We ran DFT-HSE06 on orthorhombic indium vanadate and found that its theoretical energy gap is 4.72 eV.
Measurements on unstrained BeS (F-43m) find a band gap of 5.5 eV. We ran GLLB-SC on zinc-blende BeS (F-43m) (-2% uniaxial strain along [001]) and found that its theoretical energy gap is 4.68 eV.
We ran rMS-RPBEl on 1T-HfTe2 (P-3m1) and found that its theoretical energy gap is 0.00 eV.
When Hf3TiC2N2 (Pmm2) (on the lattice of Hf3ZrC2N2) is calculated with BEEF-vdW, the theoretical energy gap is 0.00 eV.
When ordered Cd₀.₈Zn₀.₂Se (R3̄m) (at the lattice parameters of Mg₄ZnSe₅) is calculated with DFT-PBEsol, the theoretical energy gap is 0.00 eV.
When CaBi2ZrO6 (R3) (at 4.5 GPa) is calculated with DFT-HSE06, the theoretical energy gap is 4.25 eV.
When unstrained VSi2 (P6222) is measured, the band gap is 0 eV (a metal, no gap). We ran DFT-r2SCAN on VSi₂ (vanadium disilicide) (Fddd) (biaxial ε_∥ = -0.5%, (100) plane) and found that its theoretical energy gap is 0.00 eV.
We ran vdW-DF-cx on Au₃Li (P4/mmm) (at the lattice parameters of Au₃Zn) and found that its theoretical energy gap is 0.00 eV.
We ran DD-r²SCANH on NS₂O (P1̄) (external pressure of 4 GPa) and found that its theoretical energy gap is 3.11 eV.
As measured, Al2O3 (phase not stated) has a band gap of 9.0 eV (bulk). When Al₂O₃ (aluminum oxide) (Pbcn) is calculated with DFT-r2SCAN, the theoretical energy gap is 6.56 eV.
We ran TPSSh on AgAuInBS₄ (I4̄) and found that its theoretical energy gap is 1.40 eV.
We ran HSE12s on ZrTa₂B (C2/m) and found that its theoretical energy gap is 0.00 eV.
When NbRh₂Al₃ (P4/mmm) (biaxial ε_∥ = -2%, (001) plane) is calculated with PBEsol+DMFT, the theoretical energy gap is 0.00 eV.
When LaAl₂Si₂ (P3̄m1) is calculated with DFT-HSE06, the theoretical energy gap is 0.00 eV.
We ran DFT-r2SCAN on GaAl₅ (P3̄m1) and found that its theoretical energy gap is 0.00 eV.
When YV₂Sn₂ (I4/mmm) (at the lattice parameters of YV₂Ge₂) is calculated with DFT (LDA), the theoretical energy gap is 0.00 eV.